crystal; space group; case; theory; remark; result
monoclinic (P21/c) ZrO2 with Y on 12.5% of the cation sites and compensating vacancies on 3.12% of the O sites, with the dopants filling adjacent cation planes in turn, normal to the polar phase's a axis; -; σ = 0, Zr28Y4O62 supercell; r2SCAN+rVV10; -; "mean static dielectric constant at fixed strain 19.0; ⟨ε∞⟩ 4.70; smallest principal component of the clamped static dielectric tensor 16.0; second-largest principal static permittivity at constant strain 19.9; largest principal low-frequency dielectric constant, clamped (fixed strain) 21.2"
gas-phase addition pathway from MoO2Br2 + H2 to Mo(OH)2Br2; -; -; CCSD(T)//ωB97X-D3(BJ); "not checked against measurements; its basis overbinds saddles with such heavy atoms, so the barrier is probably too low"; Δ‡H at 298 K (singlet PES, referenced to separated reactants) 208.6 kJ/mol
one Sb atom on free-standing monolayer 1T-PtS2 with two S vacancies, one in each face and as close as they can be; -; -; RPBE on r2SCAN+rVV10 geometries; "not checked against measurements; the empty opening is metastable; leaving the opening costs more"; activation energy for penetration of the sheet from the site where it lands 1.65 eV
amorphous phase of In-Ga-Zn-O with 2:1:2 cation stoichiometry; -; "In atom (neighbours O at 2.03, 2.06, 2.08 and 2.08 Å; nearest metal Zn at 3.03 Å), quenched, defect-free, sample ID 4"; HSE06 ΔSCF on r2SCAN geometries; "not checked against measurements; a learned potential made the glass"; core-electron binding energy shift ΔCEBE of In 3d from the In mean in the defect-free film 0.16 eV
NO on unpassivated RuAl(110); -; associative (non-dissociative) adsorption at 1.00 nm⁻²; RPBE; "the same calculation in r2SCAN+rVV10 missed its lab check; at best metastable, as a reacted form is lower in r2SCAN+rVV10"; ΔE_ads (negative means binding) -2.46 eV
InGaZnO4; P2/m; point defect Mg_Zn, Ga and Zn ordered in rows, charge 0, atom: O with 2 Ga at 1.87 to 2.16 Å, 1 Mg at 1.97 Å and 1 Zn at 1.98 Å, 2.0 Å from the defect; PBEsol ΔSCF on r2SCAN geometries; such values missed their lab check; "O 1s binding energy shift with respect to the corresponding site in the pristine bulk -0.13 eV; ΔEB(O 1s) relative to the perfect-crystal O site average -0.03 eV"
Ta2C; P-3m1; interstitial Mo diffusion; HSE06 on r2SCAN geometries; "not checked against measurements; a hybrid on so coarse a k-mesh is unreliable in a metal"; Em in the (001) plane 3.14 eV
amorphous HfO2 surface with OH at an areal density of 6.7 nm⁻²; -; "surface O atom (bonded to 3 Hf; 3.9 Å below the adsorbate-free surface's top heavy atom) beside intact adsorbed HfCp(NMe2)3, coverage = 0.84/nm2"; HSE06 ΔSCF on r2SCAN+rVV10 geometries; "its lab check passed, but had no case like this; one small patch, and a learned potential made the glass; at best metastable, as a reacted form is lower; a bond of the surface opens"; "O 1s BE (vs. E_vac of the adsorbate-free surface, one-point calibration to experiment) 534.27 eV; O 1s core-level shift with respect to the substrate line -0.08 eV"
amorphous InGaO_x (In/Ga = 1/5); -; "In atom (with a share of the trapped electrons; neighbours O at 2.17, 2.18, 2.24, 2.34 and 2.48 Å; nearest metal In at 2.77 Å; 2.74 Å from the defect) at interstitial H (charge -1; as a hydroxyl; nearest metals Ga at 2.4 Å, Ga at 2.7 Å, In at 2.7 Å, Ga at 2.9 Å and Ga at 3.6 Å)"; r2SCAN meta-GGA; "a learned potential made the glass; metals trap two of the electrons, and in HSE06 such forms are almost never as stable as charge +1; includes a lasting rearrangement of the glass"; change in atomic-sphere s occupancy Δns (same atom, with the defect minus without) 0.11
an extra Sc atom in amorphous InGaZnO4; -; charge +3, mean over cells; r2SCAN+rVV10 on r2SCAN geometries; "not checked against measurements; a learned potential made the glass; a lower path may be missing"; barrier to diffuse 10 Å from its lowest-energy site 3.09 eV
the reaction SiFI* → SiF* + I* on Ni/Si-terminated NiSi(010) (axes b < a < c); -; -; optB88-vdW//rev-vdW-DF2; the same calculation in rev-vdW-DF2 missed its lab check; activation energy from the adsorbed reactant 0.24 eV
3C-SiC; -; point defect Pd_i, in the energetically most favorable arrangement on its migration route; r2SCAN meta-GGA; "a rival form or path lies close; not checked against measurements"; Ω_rel at q = 0 18.0 Å³
amorphous Si3N4 with 4.3 NH2 and 4.3 NH per nm²; -; reaction NH2* + EtOH → OEt* + NH3 (EtOH = ethanol), 1.16 nm² cell, gas at 10 Pa; transition-state theory on HSE06-D3(BJ)//r2SCAN+rVV10; "r2SCAN+rVV10 missed its lab check on sticking probabilities; its edge-sharing tetrahedra may be unusually reactive; one patch of a glass that a learned potential made; the slab has a lower form; with estimated vibrations"; "base-10 logarithm of the per-site net rate in s⁻¹ at 150 °C, assuming no competing reactions -11.7; base-10 logarithm of the per-site net rate in s⁻¹ at 250 °C, assuming no competing reactions -9.7; base-10 logarithm of the per-site net rate in s⁻¹ at 350 °C, assuming no competing reactions -8.4; base-10 logarithm of the per-site net rate in s⁻¹ at 450 °C, assuming no competing reactions -7.4"
reaction TiF4(g) + 3/2 Si2Cl6(g) + 9/2 H2(g) → TiSi2(s) + SiF4(g) + 9 HCl(g); -; -; ωB97M-V with measured sublimation enthalpies and rev-vdW-DF2's formation energy of the solid; this method missed its lab check; ΔrH(298 K) 4.52 eV
zinc-blende InAs; -; point defect Te_As, defect charge +1, concentration 1e20 cm⁻³, carrier-phonon scattering not included; PBEsol (partly with r2SCAN force constants) + T-matrix and Boltzmann transport; "the same calculation in r2SCAN missed its lab check on dopants that give free carriers; the defect's scattering is probably a little low; the host's gap nearly or wholly closes in this functional"; "phonon thermal conductivity at 200 K 23.1 W m-1 K-1; phonon thermal conductivity at 400 K 11.3 W m-1 K-1; phonon thermal conductivity at 600 K 7.13 W m-1 K-1"
zinc-blende GaAs; F-43m; Si on As's site, charge -1, no free-carrier scattering, 1e20 defects/cm³; HSE06 (partly with r2SCAN force constants) + T-matrix and Boltzmann transport; the same calculation in r2SCAN missed its lab check on dopants that give free carriers; lattice thermal conductivity κL at 300 K in the mass-only approximation for defect scattering 41.2 W m-1 K-1